Calculated properties

| Compound | Case | Theory | Remark | Result |
|---|---|---|---|---|
| Mo(cyclo[CCHCHCHCHCH])(C6H6) adsorbed on Mo(321) | - | rev-vdW-DF2 | this method missed its lab check | formation energy referenced to solid Mo and gas-phase CH4 and H2 8.95 eV |
| Ru(10-11) with adsorbed Ru(OH) | - | optB88-vdW//rev-vdW-DF2 | the same calculation in rev-vdW-DF2 missed its lab check | formation energy referenced to solid Ru and gas-phase H2O and H2 -0.25 eV |
| an interstitial N2 molecule in amorphous InGaZnO4 (cooled at 270 K/ps) | at a site beside a void where it rests at charge 0 as an N2 molecule, with N bonded to no metal, and N bonded to no metal, Fermi level at the conduction band minimum, against N2 gas | HISS | a learned potential made the glass; not checked against measurements; without dispersion; one site in one model | energy of formation for charge state 0 0.94 eV |
| Si adatom on Rh(111) already carrying 7.0 SiCl species/nm² | 1.01 nm² surface supercell | optB88-vdW//rev-vdW-DF2 | the same calculation in rev-vdW-DF2 missed its lab check on clean surfaces | formation energy relative to SiH4(g) and H2(g) -1.13 eV; coverage-induced change in adsorption energy from the clean surface (positive if weaker) 0.25 eV |